First-principles data

[PET-MAD-S 1.6 (machine-learned potential)] rock-salt InSe [No. 225]: bulk modulus = 52 GPa; vs expt.: bulk modulus = 51.2 GPa (rock-salt, high-pressure phase, extrapolated to zero pressure, powder XRD)